First-principles data

AsB2N (P-4m2), -2% biaxial strain in the (001) plane by r2SCAN → cell parameter a 2.931 Å, lattice parameter c 4.317 Å, D_calc 4.949 g/cm3, avg. NN distance r_NN 1.762 Å, smallest first-neighbour distance of arsenic 1.966 Å, longest As bond length in the first coordination shell 1.966 Å